Crystal & Symmetry & Case & Functional & Remark & Result \\
\hline
Ge dangling bond with two Ge and one O back bonds near the Ge(001)/SiO$_{2}$ interface & - & 0.6 Å into the Ge from interface 1, total charge +1, reaction: Ge-H + H in a bond of the channel → bare Ge + H2 & r²SCAN & one path at one site in one model; an end point may not be fully relaxed; not checked against measurements & energy of the initial state with respect to a lone neutral dangling bond, a free H$_{2}$ molecule and a hole at the Ge VBM 0.18 eV; E(TS) w.r.t. isolated neutral DB + gas-phase H$_{2}$ + hole at E$_{VBM}$(Ge) 0.86 eV \\
an isolated pair of neutral Be and Ti atoms & - & lowest electronic state found, spin-unrestricted & scalar-relativistic ωB97M-V & unlike r2SCAN's & net number of unpaired electrons at 0.2 Å 0.00; net number of unpaired electrons at 0.25 Å 0.00; net number of unpaired electrons at 1.5 Å 0.00 \\
gas-phase dissociative electron attachment e⁻ + Ir(EtCp)(C2H4)2 → Ir(C2H4)2 + EtCp⁻ & - & - & r2SCAN-D4//ωB97X-D3(BJ) & not checked against measurements & 0 K thermochemical threshold energy 2.02 eV \\
the first transition state in the aqueous cleavage of the Si-O bond of Si(OH)2F-OSiH3 (a cluster model of SiO2) by NH2O⁻ & - & 3 further explicit waters, etchant at 1 mol/L, associative path; at this point: Si-O forms & B3LYP-D4/C-PCM & - & internuclear distance of the scissile Si–O bond to the leaving group 1.643 angstrom; magnitude of the unstable-mode frequency 168 1/cm; bond-forming Si–O distance 2.334 angstrom; bond angle between the attacking and departing groups 83 deg \\
Nb$_{4}$CuSi & P4/mcc & relaxed using the r2SCAN functional & LAK & - & G/A (ballistic) across (001) 0.682 ×10¹⁵ S/m²; G/A (ballistic) across (100) 0.414 ×10¹⁵ S/m²; G/A (ballistic) across (110) 0.431 ×10¹⁵ S/m²; G/A (ballistic) across (101) 0.626 ×10¹⁵ S/m²; G/A (ballistic) across (111) 0.595 ×10¹⁵ S/m² \\
amorphous SiO$_{2}$ slab bearing 4.1 OH per square nanometer of surface & - & band of the C-C stretch of CH bonded to two C (mixed with the bend of CH bonded to two C; the 2nd highest in wavenumber of 4 such; one mode per cell) at the reacting site after the step O-H* + SiPh(OMe)3 → O-SiPh(OMe)2* + MeOH, in-plane cell area of 1.5 nm² & rev-vdW-DF2 & one small patch, and a learned potential made the glass; the product may have lower forms & average length of the stretching bonds 1.399 angstrom \\
bare NiSi(010), in the setting Pnma, whose b is the shortest axis & - & etch step CCl4(g) → CCl2 (on 2 Ni) + 2 Cl (each on 1 Si), where the CCl2 is held only through its Cl, with no bond from its C to the surface (CCl4 breaking its C-Cl bond), 1.13 nm² cell & r2SCAN+rVV10 & the surface is metastable, as it has a lower form & r(Cl-C) at the TS, bond broken 1.87 angstrom; lower-bound estimate of the imaginary harmonic frequency at the transition state 96 1/cm \\
substrate-free HfO$_{2}$ film 5 cation layers thick, cut parallel to the (111) plane of the monoclinic P21/c crystal & - & with 1 adsorbed H$_{2}$O per face in a 49 Å² surface unit cell & one-shot HSE06 on r2SCAN+rVV10 orbitals and geometries & not checked against measurements; sensitive to the arrangement of H; the k-mesh can miss a band edge & ionization energy averaged over both surfaces 7.79 eV; mean electron affinity of the two faces 1.91 eV; calculated electronic band gap (counting any surface states) 5.88 eV \\
BSG (Si$_{30}$B$_{8}$O$_{72}$, B:Si = 4:15) & - & reaction Si-O + HF → Si-F + H-O of one molecule with one Si-O bond, transition state for attack on a representative 1.63 Å Si–O bond, attacked Si coordinated by 4 O, leaving O by 2 Si at 126° to that bond & r2SCAN+rVV10 & the glass is a bond-switching model; the highest of 2 saddles & q$_{Bader}$(attacked Si) 3.27 e; net atomic charge of the leaving O from Bader analysis -1.56 e; Bader charge q of the F from the incoming molecule -0.81 e; Bader charge on the transferred H atom 0.70 e \\
the reaction CpH* → (Cp)* + H* on Ru(0001) & - & - & r2SCAN+rVV10//rev-vdW-DF2 & not checked against measurements & surface reaction energy ΔE, each adsorbate in its own cell -0.73 eV \\
layered hexagonal AlN doped with 33.3 cat% Yb, held flat & - & σ = 0, single SQS configuration, Al$_{32}$Yb$_{16}$N$_{48}$ & DFT-LDA & not checked against measurements & unit-cell edge length a 3.471 angstrom; c 4.417 angstrom \\
HfZrO4 & P-1 & Ta on Zr's site, an ordered alloy & r²SCAN & - & Q$_{Bader}$(Ta), q = +1 3.04 e; Q$_{Bader}$(Ta), q = 0 2.67 e; Q$_{Bader}$(Ta), q = -1 2.31 e \\
gallium phosphide (GaP) & - & ruthenium in an interstitial position & DD-RSH-CAM & a lower state may be missing; a charge may not be stable; this method missed its lab check & q$_{min}$ (lowest stable charge state) -2 e \\
IrAl & Pm-3m & - & PBEsol on rescaled r2SCAN geometries & not checked against measurements & bulk ballistic G/A along [011] (T = 300 K) 0.321 ×10¹⁵ S/m² \\
the gas-phase reaction SbH2(NHMe) → SbH + MeNH2 & - & - & ωB97M-V//PBE0-D3(BJ) & not checked against measurements & ΔrH(298 K) 73.1 kJ mol⁻¹; Δ$_{r}$G (298 K, 1 bar) 33 kJ mol⁻¹; Δ$_{r}$G (500 K, 1 bar) 5 kJ mol⁻¹; Δ$_{r}$G (700 K, 1 bar) -21 kJ mol⁻¹ \\
gallium nitride (GaN) & - & nickel interstitial migration, path: the lowest for long-range travel within one plane, charge 0 & GGA-PBEsol & not checked against measurements & diffusion energy barrier 0.90 eV; migration volume ΔV$_{m}$ = ∂E$_{m}$/∂P 0.8 Å³; strain derivative of the migration barrier for biaxial strain in the (001) plane (tensile positive) 30 meV/%; smallest signed change in migration barrier per unit tensile strain over all orientations, uniaxial stress along [100] -13 meV/%; (∂E$_{m}$/∂ε)_max over orientations, uniaxial stress along [100], tension positive 23 meV/% \\